With optB88-vdW on rev-vdW-DF2 geometries, we obtain for an ordered monolayer of C6H6O (R-OH → RO* + H*, R = phenyl, H* on a surface anion) on bare rutile SnO2(110) (2.33 molecules per nm², 1 per cell) (remark: this kind of calculation missed its lab check; sensitive to the slab's thickness; such changes were mostly too negative) a ΔΦ (vacuum level shift, no band bending) of -1.39 eV.
Calculations on the first transition state in the aqueous cleavage of the Ge-N bond of Ge(OH)3-NHGeH3 (a cluster model of germanium oxynitride) by H2O2 (keeping its O-O bond) (3 further explicit waters, etchant at 1 mol/L, associative path; at this point: Ge-O forms and 2 H transfers) with B3LYP-D4/C-PCM yield an interatomic distance r(Ge-N) for the bond to the departing group of 1.950 Å, a magnitude of the unstable-mode frequency of 167 cm-1, an incipient Ge–O bond length of 2.691 Å and a forming bond–leaving group bond angle of 172 deg.
With HSE06 on r2SCAN geometries, we obtain for a Zn atom (bonded to 4 O; 4.00 Å from the defect) at interstitial H (charge -1; as H on metal; nearest metals Ga at 1.6 Å, Zn at 2.1 Å, Ga at 2.9 Å, Zn at 3.0 Å and Zn at 3.3 Å) in a-GaZnO (Ga:Zn = 1:1) (remark: such values missed their lab check; a learned potential made the glass; usually not the lowest form at this charge) a ⁶⁷Zn quadrupole coupling constant (C_Q) of 7.6 MHz.
Calculations on the reaction O(surface) + 2 HF(g) → 2 F(surface) + H2O(g) on α-quartz SiO$_{2}$(0001), F coverage 9.7 nm⁻², following replacement of 2.1 O nm⁻² with 2 F per replaced O (1.44 nm² cell) with HSE06//r2SCAN+rVV10 (remark: not checked against measurements) yield a mean ΔE$_{rxn}$ from zero up to this coverage of -0.67 eV and a mean energy change of the reaction on going from 1.4 nm⁻² to this coverage of -0.71 eV.
With r2SCAN on HSE06 geometries, we obtain for B on Ga's site next to interstitial Be in wurtzite GaN (P63mc) (charge +1, spin 1/2, about Cs symmetry, nucleus: N with 1 B at 1.64 Å, 1 Be at 1.80 Å and 3 Ga at 2.04 to 2.11 Å, 1.64 Å from the atom with the most spin, mean of 2 alike) (remark: this charge is never the stable one; in a test radical the isotropic part was over 25% off the all-electron value) an isotropic part of the nitrogen-14 hyperfine tensor of 20.4 MHz and a dipolar hyperfine coupling T of ¹⁴N (A∥ = A$_{iso}$ + 2T) of 2.84 MHz.
With HSEsol, we obtain for Mg on Ga's site next to Si on Ga's site in beta-Ga2O3 (C2/m) (in its lowest form at each charge) (remark: the supercell may bias an open shell's anisotropy; not checked against measurements) a rate of change of the formation energy with equibiaxial tensile strain in (001), charge +1, Fermi level at the top of the valence band of 0 meV/% and a rate of change of formation energy with axial tensile strain, stress applied along [100] only, charge +1, electron chemical potential at the valence band maximum of -7 meV/%.
With r2SCAN+rVV10//rev-vdW-DF2, we obtain for the reaction Ta(N(CH3)2)5(NH2)* → Ta(HN(CH3)2)(N(CH3)2)4(NH)* on N-terminated ε-TaN(10-11) (remark: the same calculation in rev-vdW-DF2 missed its lab check; only an estimate, as no saddle converged; further bonds break past the saddle) an intrinsic activation energy of the surface step, from the adsorbed reactant of 1.42 eV.
With HSE06-D3(BJ) on r2SCAN+rVV10 geometries, we obtain for the system of one NO molecule and an unsupported graphene layer with a benzene-like C6 unit cut out and each of the 6 rim atoms functionalized with one H (remark: r2SCAN+rVV10 missed its lab check on the few such cases measured; bonds of the sheet break open; the molecule pulls one of the sheet's atoms from its place; one such state, which may not be the lowest) an energy of the chemisorbed state relative to the free gas molecule of 0.319 eV.